r2SCAN+rVV10 gives the band of the Ga-O stretch of OH bonded to Ga (the higher in wavenumber of 2 such; one mode per cell) at the reacting site before the step O-H* + SiMe3(NMe2) → O-SiMe3* + HNMe2 on amorphous InGaZnO4 with 6.9 OH/nm² (1.2 nm² per periodic cell) (remark: one small patch, and a learned potential made the glass) a mean bond length ⟨r⟩ of the stretching bonds of 1.789 angstrom and a Cartesian interatomic force constant along the bond of 19.8 eV/Å². PBE0-D3(BJ)/SMD//B3LYP-D4 gives the aqueous-phase reaction of F⁻ with SiF3-SiH2OH (Si cluster model) that breaks the Si-Si bond (extra explicit waters: 3, etchant: 1 M, mechanism: associative) (remark: this method missed its lab check; the change with temperature is unreliable) a base-10 logarithm of the per-bond Eyring rate in s⁻¹ at 80 °C and an etchant concentration of 1 mol L⁻¹ of -0.8. transition-state theory on r2SCAN+rVV10 gives the reaction CH3* + H* → CH4(g) (recombinative desorption) at two bonded surface atoms (In-CH3 and N-H) on otherwise unpassivated GaN(10-10) surface (in-plane supercell area 1.32 nm²) (remark: this method missed its lab check on barriers) a log10 of the rate constant in s⁻¹ at 700 °C of -0.1, a log10 of the rate constant in s⁻¹ at 900 °C of 2.1 and a log10 of the rate constant in s⁻¹ at 1100 °C of 3.7. RPBE on r2SCAN geometries predicts that Pt migration by the vacancy mechanism in TiB2 [P6/mmm] (on Ti's site, paired with a vacancy of Ti, rich limits set by the pure elements or spontaneous vacancies, ignoring other compounds) (remark: the same calculation in r2SCAN missed its lab check; may not be converged with the cell's size; diffusion in real samples may be far faster) has an activation energy of diffusion with equilibrium vacancies, Ti-rich of 9.31 eV and an activation energy of diffusion with equilibrium vacancies, B-rich of 6.21 eV. transition-state theory with Eckart tunneling on PBE0-D3(BJ)//ωB97X-D3(BJ) gives the gas-phase ligand exchange AlH(CH3CH(CH3)O)(CH3) + SiH4 → AlH2(CH3CH(CH3)O) + SiH3CH3 (remark: not checked against measurements) a decadic logarithm of the reaction rate constant in cm³ per molecule per second at 100 °C in the high-pressure limit of -27.9, a decadic logarithm of the reaction rate constant in cm³ per molecule per second at 200 °C in the high-pressure limit of -25.0, a decadic logarithm of the reaction rate constant in cm³ per molecule per second at 300 °C in the high-pressure limit of -23.1 and a decadic logarithm of the reaction rate constant in cm³ per molecule per second at 400 °C in the high-pressure limit of -21.7. B3LYP-D4/C-PCM predicts that the fourth transition state in the aqueous oxidation of the Si-Si bond of SiF3-SiF3 (a cluster model of silicon) by H2O2 (3 further explicit waters, etchant at 1 mol/L, multistep oxidation; at this point: Si-O forms and H transfer) has a silicon–silicon separation along the bond to the leaving group of 2.342 angstrom, an imaginary frequency (absolute value) of 342 1/cm, a silicon–oxygen separation along the forming bond of 2.520 angstrom and an attack angle relative to the bond to the leaving group of 71 deg. transition-state theory on PBEsol with r2SCAN+rVV10's prefactor gives an isolated Pt atom on a MoS2 monolayer under 1.5% in-plane biaxial tensile strain (remark: the same calculation in r2SCAN+rVV10 missed its lab check on barriers) a k_hop per path along the easiest direction (T = 25 °C) of 1.5 s⁻¹, a k_hop per path along the easiest direction (T = 100 °C) of 430 s⁻¹, a k_hop per path along the easiest direction (T = 250 °C) of 280000 s⁻¹ and a k_hop per path along the easiest direction (T = 400 °C) of 1e+07 s⁻¹. HSE06 on r2SCAN geometries gives an O atom (bonded to 1 In and 2 Ga at 1.85 to 2.10 Å) (the lower in coupling of 2 such) in amorphous In-Ga oxide (In:Ga = 1:2) (defect-free, quenched sample 7) (remark: such values missed their lab check; a learned potential made the glass) a ¹⁷O quadrupolar coupling constant C_Q of 5.32 MHz.